Computed values

Ti2Zr2HfN5 (#107), (110) facet, 6.6 Å film
functional: r²SCAN
remark: doubtful: it includes the strain energy of another functional's geometry
surface energy: 1.45 J/m2

InAuHf (#63), (001) facet, 8.4 Å film
functional: r2SCAN+SOC
remark: doubtful: it includes the strain energy of another functional's geometry
surface energy: 1.37 J/m2

AlTa2Zr3C2 (#156), (11-20) facet, 7.9 Å film
functional: r²SCAN
surface energy: 2.33 J/m2

MnSr2O3F (#129), (100) facet, 7.6 Å film
functional: PBEsol
remark: not the ground state
surface energy: 0.68 J/m2

MgZnO2 (Pmc21), (010) surface, 5.6 Å film
functional: PBEsol
surface energy: 1.25 J/m2

Nb3Ti2N5 (#12), (001) facet, 9.7 Å film
functional: CHGNet 0.3.0 (machine-learned potential)
surface energy: 0.77 J/m2

KCO2H (#63), (100) facet, 11.7 Å film
functional: r2SCAN+D3(BJ)
surface energy: 0.41 J/m2

Zn2Ni3Ti (#123), (110) facet, 3.8 Å film
functional: PBEsol
surface energy: 1.83 J/m2

PdTa8 (#139), (100) facet, 9.6 Å film
functional: MACE-MPA-0 (machine-learned potential)
surface energy: 2.78 J/m2

Al5CuIr4 (#123), (110) facet, 6.3 Å film
functional: rev-vdW-DF2
remark: doubtful: it includes the strain energy of another functional's geometry
surface energy: 1.99 J/m2

AuMoTi2 (#225), (110) facet, 11.1 Å film
functional: TM
remark: doubtful: it includes the strain energy of another functional's geometry
surface energy: 2.37 J/m2

InHg2RbTe4 (#23), (010) facet, 13.2 Å film
functional: PBEsol
surface energy: 0.11 J/m2

Bi2Ca2Sr2S (#139), (100) facet, 5.2 Å film
functional: r²SCAN
surface energy: 0.48 J/m2

InRuSc (#107), (110) facet, 7.1 Å film
functional: r2SCAN+D3(BJ)
surface energy: 1.85 J/m2

VNi2Ga (I4/mmm), (100) surface, 7.8 Å film
functional: PET-OMat-S (machine-learned potential)
surface energy: 1.76 J/m2

Mo3W2 (#139), (110) facet, 6.7 Å film
functional: HSE06
remark: doubtful: it includes the strain energy of another functional's geometry
surface energy: 3.59 J/m2